Computed values

| Formula | Space group | Functional | Result |
|---|---|---|---|
| Ca2LaN | P4/nmm, no. 129 | r2SCAN+rVV10 | mean Bader charge on nitrogen atoms -1.88 e |
| Ca2Ir2InGe3 | Cm, no. 8 | r²SCAN | electric field gradient V_zz at In 9.93 ×10²¹ V/m²; (V_xx − V_yy)/V_zz at the In site 0.26; magnitude of the In quadrupole coupling constant 185 MHz; position of the highest-frequency peak in the indium NQR spectrum 30.7 MHz |
| Ba3Ag5 | Cmcm, no. 63 | r²SCAN | Fermi-level DOS projected onto Ba 5d orbitals (per eV per Ba atom) 0.67; Fermi-level DOS projected onto Ag 4d orbitals (per eV per Ag atom) 0.024 |
| MnAl2WO8 | Cmmm, no. 65 | r2SCAN+U | formation energy -2.57 eV atom⁻¹ |